compound, case, theory, remark, "isotropic aggregate bulk modulus, (KV + KR)/2 [GPa]", GH [GPa]
"vacancy-compensated Pr-doped Pca2₁ ZrO2, Pr on 12.5% of cation sites and vacancies on 3.12% of O sites", "stress-free, one quasi-random Zr28Pr4O62 cell", DFT (PBEsol), not checked against measurements; the polar phase is strongly distorted, 190, 80
Pca2₁ HfO2 with Sc on 6.25% and P on 6.25% of the cation sites, "stress-free, one quasi-random Hf28Sc2P2O64 cell", DFT (r2SCAN), "not checked against measurements; uncertain, as one strain is very soft", 176, 78
polar orthorhombic (Pca21) ZrO2 with Sc on 12.5% of the cation sites and W on 6.25% of the cation sites, "stress-free, one quasi-random Zr26Sc4W2O64 cell", DFT (LDA), not checked against measurements, 205, 104
"vacancy-compensated Pr-doped Pca2₁ HfO2, Pr on 18.8% of cation sites and vacancies on 4.69% of O sites", "stress-free, one quasi-random Hf26Pr6O61 cell", DFT (PBEsol), not checked against measurements; the polar phase is strongly distorted, 198, 87
"ZrO2:(Sc,H) in the polar Pca2₁ phase, 3.12% cation-site Sc and 1.56% anion-site H", "stress-free, one quasi-random Zr31ScO63H cell", DFT (r2SCAN), not checked against measurements, 204, 105
"ZrO2:(V,N) in the polar Pca2₁ phase, 6.25% cation-site V and 3.12% anion-site N", "stress-free, one quasi-random Zr30V2O62N2 cell", r2SCAN+rVV10, not checked against measurements, 189, 98
"(Y, V) co-doped monoclinic HfO2 (P21/c) with 6.25% Y and 6.25% V on the cation sites", "stress-free, one quasi-random Hf28Y2V2O64 cell", r2SCAN+rVV10, not checked against measurements, 182, 88
Pca2₁ Hf0.75Zr0.25O2 with 6.25% Si on the cation sites, "stress-free, one quasi-random Hf23Zr7Si2O64 cell", r2SCAN+rVV10, "not checked against measurements; uncertain, as one strain is very soft", 192, 89
Pca2₁ Hf0.5Zr0.5O2 with Sr on 6.25% and W on 6.25% of the cation sites, "stress-free, one quasi-random Hf14Zr14Sr2W2O64 cell", DFT (PBEsol), not checked against measurements, 191, 95
"ZrO2:(Al,Cl) in the polar Pca2₁ phase, 3.12% cation-site Al and 1.56% anion-site Cl", "stress-free, one quasi-random Zr31AlO63Cl cell", DFT (r2SCAN), not checked against measurements, 189, 98
"Gd,Si-codoped polar orthorhombic (Pca2_1) Hf0.5Zr0.5O2 with Gd on 12.5% and Si on 6.25% of the cation sites and compensating vacancies on 3.12% of the O sites", "stress-free, one quasi-random Hf13Zr13Gd4Si2O62 cell", r2SCAN+rVV10, not checked against measurements; a more distorted form of the stress-free polar phase is lower, 190, 86